First-principles data

formula & space group & case & functional & surface energy σ [J m-2] \\
\hline
AlAg2(100) surface & C2/m & 19.8 Å thick & EAM (force field) & 1.1 \\